Computed values

Crystal	Symmetry	System	Method	Result
molybdenum ditelluride (MoTe₂)	-	two-dimensional (2D) nanosheet	PBE0@PBE	calculated band gap Eg 2.29 eV
Pb₂SbNbO₆	Pmm2	-	rev-vdW-DF2	volume 16.3 Å³/atom
Cr₂SbTe	P6̄m2	-2.4% biaxial strain in the (0001) plane	r2SCAN+rVV10	calculated band gap Eg 0.00 eV
Pb2GeS3	P-3m1	+1.2% biaxial strain in the (0001) plane	DFT (PBEsol)	a 4.073 Å; lattice parameter c 9.852 Å; density ρ 6.841 g cm⁻³; average distance from each atom to its closest neighbor 2.839 Å; smallest first-neighbour distance of germanium 2.745 Å; longest Ge bond length in the first coordination shell 2.745 Å